Co2Sc2Si (#12), neutral Co monovacancy (V_Co), 35-atom supercell, elemental reference states by AM05 (remark: doubtful: it includes the strain energy of another functional's geometry) => formation energy 1.70 eV
K2HOCl (P21/m), (010) surface, 8.3 Å film by r2SCAN+D3(BJ) => electron affinity 0.82 eV
Al5Ga2InN8 (#25), neutral N monovacancy (V_N) (site 2 of 6), calculated in a cell of 32 atoms by DFT (LDA) => calculated gap between filled and empty levels 0.000 eV
Ga2ZnMg5 (#194) by DFT-PBEsol => density of states within about 0.4 eV of the Fermi level 0.283 states/eV per atom
ZnSrO2 (#62) by DFT-r2SCAN => formation energy -2.35 eV/atom
rutile VO2, substitutional Se on the O site (Se_O), 1 in every 16 substituted by DFT-PBEsol (remark: doubtful) => substitution energy 4.92 eV
Ge2SnSi2C3 (#1) by DFT-r2SCAN => volume 14.5 Å³/atom
MgI2 (P3m1), sheet, 2 layers by r2SCAN+D3(BJ)+SOC => cleavage energy 0.20 J/m2
InGaAl3As3Sb2 (C222) by DFT-PBEsol => volume 26.3 Å³/atom
MoTi2Ge6 (#21) by DFT (LDA) => formation energy -0.39 eV/atom
Ta2O5 (#59), substitutional C on the O site (C_O) (site 3 of 3), 5% C-doped by DFT-r2SCAN => lattice constant a 3.882 Å, lattice constant b 13.07 Å, lattice constant c 3.862 Å, mean distance from the doped site to its 3 nearest neighbours 2.167 Å, change in volume per atom 1.351 %
Ni8Ir (#139), neutral Ir antisite on the Ni site (Ir_Ni) (next to 1 Ir and 11 Ni), calculated in a cell of 27 atoms by DFT-r2SCAN => density of states within about 0.4 eV of the Fermi level 1.085 states/eV per atom, spin polarisation near the Fermi level -61.27 %, largest spin moment on one atom 0.909 μB
Cs2AuMnBr6 (I4/mmm), (100) surface, 15.4 Å film by DFT-HSE06 => electron affinity 5.47 eV
Sr3AsClBr2 (#123), substitutional Se on the Br site (Se_Br), 1 in every 8 substituted by DFT-HSE06 (remark: doubtful) => net spin moment of the cell 0.001 μB, largest spin moment on one atom 0.000 μB
Pt4Co (#166), (10-11) slab, slab thickness = 4.7 Å by MEAM (force field) => surface energy 2.13 J/m2
MoTiW2Te8 (#187), neutral Te monovacancy (V_Te) (site 4 of 4), calculated in a cell of 36 atoms by r2SCAN+rVV10+SOC => density of states within about 0.4 eV of the Fermi level 0.140 states/eV per atom
TaTiO4 (#14), neutral O monovacancy (V_O) (next to 1 Ta and 2 Ti), 36-atom supercell, elemental reference states by DFT-PBEsol (remark: doubtful) => formation energy 5.88 eV
GaZn2Sc3 (#164), (11-20) slab, slab thickness = 7.0 Å by HSE12s => work function 4.01 eV
Mg2Cd2ZnS5 (Imm2), (100) surface, 8.0 Å film by vdW-DF2 => ionization energy 6.42 eV
La2CaSi2 (#127), neutral Si monovacancy (V_Si), 30-atom supercell, elemental reference states by DFT (LDA) (remark: doubtful: it includes the strain energy of another functional's geometry) => formation energy 2.33 eV
YFBr2 (#71), ultrathin sheet, 2L by HSE06+D3 => calculated band gap 4.99 eV
NiHf4Si (#124) by DFT-r2SCAN => density of states within about 0.4 eV of the Fermi level 0.890 states/eV per atom
SiO2 (P1), Sn substituting for Si (site 1 of 4), 1 in 16 by MS1 (remark: doubtful: it includes the strain energy of another functional's geometry) => substitution energy 4.93 eV
NbSi4C5 (I-4m2), N substituting for C (site 2 of 3), 1 in 25 by DFT-PBEsol => substitution energy -1.24 eV
SnAg6Au5 (#71), (001) slab, slab thickness = 6.1 Å by PET-MAD-S 1.6 (machine-learned potential) => surface energy 1.07 J/m2
Zn3Cs2S4 (#72), substitutional Ga on the Zn site (Ga_Zn) (site 2 of 2), 1 in every 12 substituted by DFT-r2SCAN => calculated widest gap near the Fermi level 1.879 eV, calculated gap between filled and empty levels 0.518 eV
TiGeO4 (I41md), neutral Ge vacancy, 48-atom cell, from the pure elements by DFT-r2SCAN => formation energy 11.21 eV
SnGe2Si3N8 (#160), substitutional Sb on the Ge site (Sb_Ge) (4-fold site), 1 in every 4 substituted by DFT-r2SCAN => lattice constant a 5.771 Å, lattice constant c 14.45 Å, mean distance from the doped site to its 4 nearest neighbours 2.087 Å, change in volume per atom 3.584 %
CuAuCs2Se2 (#12), (010) slab, slab thickness = 8.1 Å by DFT-HSE06 => mean distance to the nearest neighbour 2.677 Å, distance between the film's outermost nuclei 5.739 Å, shortest distance between two atoms 2.288 Å
Al3Ru4Mo (#139), (100) slab, slab thickness = 10.6 Å by DFT-r2SCAN => mean distance to the nearest neighbour 2.558 Å, distance between the film's outermost nuclei 8.623 Å, shortest distance between two atoms 2.512 Å
K2Mg2AsBi (P4mm) by DFT-r2SCAN => volume 30.1 Å³/atom
Bi6Te3S5 (#8) by rev-vdW-DF2 => volume 29.4 Å³/atom